DFT results

[r2SCAN molecular dynamics] initially bare monoclinic HfO2(-111), then modified (O replaced by 2 Br: 5.3 per nm²), recoil ejection of HfBr2 from the surface, kick along the outward normal to the group HfBr2 as a whole, which has 3 Hf-Br and 1 Hf-O bonds to the surface and whose Hf lies 2.07 Å below the highest atom, 1.31 nm² cell at 0 K, one trajectory after a recoil of 12.2 eV (remark: may be off, as the trajectory didn't conserve energy well): polar ejection angle θ of HfBr3O at the moment of escape = 7 degrees, lateral center-of-mass kinetic energy of HfBr3O upon detachment from the surface = 0.04 eV, internal kinetic energy of HfBr3O at the moment of escape = 2.74 eV, kinetic energy E_k of the slab as the HfBr3O comes free of the surface = 1.10 eV, maximum atomic displacement in the slab as the HfBr3O clears the surface = 1.87 Å